{"formula": "RbMnSbO4", "sg": "Pnma", "xc": "PBE+U", "heat of formation [eV per atom]": -1.9}